{"formula": "MoO3", "sg": "Pc", "xc": "r2SCAN+rVV10", "remark": "elastically unstable", "single-crystal elastic constant C46 [GPa]": 25.3}
{"formula": "Ba4YRu3O12", "sg": "Cm, No. 8", "xc": "r2SCAN", "energy above the convex hull [meV/atom]": 5, "cohesive energy [eV per atom]": 5.66, "density ρ [g cm⁻³]": 6.47}